HfCrNb2C4 (C2/m), antiferromagnetic order between adjacent (010) planes by DFT (PBEsol) → electronic DOS in a window of about ±0.4 eV centered on the Fermi energy 0.411 states/eV per atom, maximum local spin moment 1.756 Bohr magnetons, E − E(FM start) 23.22 meV per Cr atom
W2Ru4IrPt (C2), C2-ordered by SG4 → electronic DOS in a window of about ±0.4 eV centered on the Fermi energy 0.560 states/eV per atom
AgAu8In3 (R3m) by DFT (PBEsol) → electronic DOS in a window of about ±0.4 eV centered on the Fermi energy 0.425 states/eV per atom
LuSe5 (Cmcm), biaxially strained by +3% in the (010) plane, cell otherwise fixed by rev-vdW-DF2 → electronic DOS in a window of about ±0.4 eV centered on the Fermi energy 0.587 states/eV per atom, E_strain 13.39 meV atom⁻¹, mean in-plane stress (negative in compression) 2.447 GPa
ZrPbTe4 (Cmc21), at 1.5 GPa by rev-vdW-DF2 → electronic DOS in a window of about ±0.4 eV centered on the Fermi energy 0.232 states/eV per atom
Ca8Zn6AlCd (Cmmm) by BEEF-vdW → electronic DOS in a window of about ±0.4 eV centered on the Fermi energy 0.670 states/eV per atom
TiBi4 (Ibam) by BEEF-vdW → electronic DOS in a window of about ±0.4 eV centered on the Fermi energy 0.751 states/eV per atom
YGe3 (I4/mmm), constrained to the YSi3 lattice by TM (remark: doubtful) → electronic DOS in a window of about ±0.4 eV centered on the Fermi energy 0.393 states/eV per atom
Hf2Ta2S5Se3 (P3m1) by DFT (LDA) → electronic DOS in a window of about ±0.4 eV centered on the Fermi energy 0.357 states/eV per atom
In3AlN2Sb2 (Amm2) by DFT (r2SCAN) → electronic DOS in a window of about ±0.4 eV centered on the Fermi energy 0.239 states/eV per atom
CrPt2Cd (P4/mmm), -1.2% uniaxial deformation along [110] by DFT (PBEsol) → electronic DOS in a window of about ±0.4 eV centered on the Fermi energy 0.692 states/eV per atom, maximum local spin moment 2.028 Bohr magnetons, E_strain 1.279 meV atom⁻¹, uniaxial stress σ (positive in tension) -2.280 GPa
ordered Ta0.5Nb0.5Co2 (P-3m1), ordered P-3m1 structure with 62% unlike-atom pairs by DFT (PBEsol) → electronic DOS in a window of about ±0.4 eV centered on the Fermi energy 1.433 states/eV per atom, spin polarization near EF -5.01 %, maximum local spin moment 0.401 Bohr magnetons, configurational energy (P63mc ordering taken as zero) -0.162 meV atom⁻¹
W2Co2Ni3 (Cmmm), 120° spiral spin structure by DFT (r2SCAN) → electronic DOS in a window of about ±0.4 eV centered on the Fermi energy 0.965 states/eV per atom, maximum local spin moment 1.771 Bohr magnetons
TaNb2WC4 (R-3m), ordered R-3m structure with 40% unlike-atom pairs by hybrid DFT (HSE06) → electronic DOS in a window of about ±0.4 eV centered on the Fermi energy 0.314 states/eV per atom
AgCu2O4 (Imma), (010) in-plane biaxial strain of -1% by MS0 → electronic DOS in a window of about ±0.4 eV centered on the Fermi energy 0.413 states/eV per atom
MnFe8Pd3 (Pmmm) by DFT (LDA) → electronic DOS in a window of about ±0.4 eV centered on the Fermi energy 1.112 states/eV per atom, spin polarization near EF -34.17 %, maximum local spin moment 3.182 Bohr magnetons
TiPt6Ge6 (P6/mmm) by HISS → electronic DOS in a window of about ±0.4 eV centered on the Fermi energy 0.310 states/eV per atom, spin polarization near EF 4.43 %, maximum local spin moment 1.565 Bohr magnetons
La4SbS7 (P-4m2) by GAM → electronic DOS in a window of about ±0.4 eV centered on the Fermi energy 0.256 states/eV per atom
Cr3FeCo4 (P21/m) by DFT (PBEsol) → electronic DOS in a window of about ±0.4 eV centered on the Fermi energy 1.075 states/eV per atom, configurational energy (Fmm2 ordering taken as zero) 0.758 meV atom⁻¹
Ba4Zr4O11 (Amm2) by DFT (PBEsol) → electronic DOS in a window of about ±0.4 eV centered on the Fermi energy 0.155 states/eV per atom
Be8ZrTa3 (Fmmm) by HISS → electronic DOS in a window of about ±0.4 eV centered on the Fermi energy 0.253 states/eV per atom
SrPdFeP2 (F222), constrained to the SrPdFeAs2 lattice by DFT (PBEsol) → electronic DOS in a window of about ±0.4 eV centered on the Fermi energy 0.546 states/eV per atom, maximum local spin moment 2.133 Bohr magnetons
CdWSe4 (P2/c) by DFT (PBEsol) → electronic DOS in a window of about ±0.4 eV centered on the Fermi energy 0.344 states/eV per atom
V3Te2Se2 (C2/m), non-spin-polarized by DFT (r2SCAN) → electronic DOS in a window of about ±0.4 eV centered on the Fermi energy 0.806 states/eV per atom, energy relative to the ferromagnetically initialized configuration 516.4 meV per V atom